First-principles data

compound & space group & system & functional & result \\
\hline
hexagonal BaZn$_2$Si & P6$_3$/mmc & - & r2SCAN+SOC & D(E) averaged from about 0.2 eV below to about 0.2 eV above E$_F$ 0.509 states/eV per atom; relative energy E$_{rel}$ (reference: R3m structure) 24.44 meV atom⁻¹ \\
monoclinic TiMo$_4$Al & C2/m & under uniaxial strain of -1.5% in the [001] direction & LDA & D(E) averaged from about 0.2 eV below to about 0.2 eV above E$_F$ 0.812 states/eV per atom \\